* rhombohedral Al2O3 (space group R-3, rhombohedral): DFT-r2SCAN D_calc 3.794 g cm⁻³, mean nearest-neighbour distance 1.846 angstrom, unit-cell edge length a 4.802 angstrom, unit-cell edge length c 13.41 angstrom, mean Al-site bond distance (CN = 6) 1.916 angstrom [measured: Al2O3 (phase not stated): density = 3.99 g/cm³ (298 K)]
* tetragonal PdAu2Cr (space group P4/mmm, tetragonal): HSE12 theoretical VBM–CBM gap 0.00 eV
* monoclinic SnBeBaO4 (space group Cm, monoclinic): DD-PBE0 theoretical VBM–CBM gap 5.58 eV
* GaNbO4 (space group F-43m): SevenNet-0 (machine-learned potential) bulk modulus B0 81 GPa